DFT results

Ca2AlNbO6 [P21/c]
functional: r2SCAN meta-GGA
second-order elastic constant C44: 130 GPa
second-order elastic constant C55: 118 GPa
second-order elastic constant C66: 100 GPa
second-order elastic constant C15: 4.3 GPa
second-order elastic constant C25: 3.4 GPa
second-order elastic constant C35: -4.9 GPa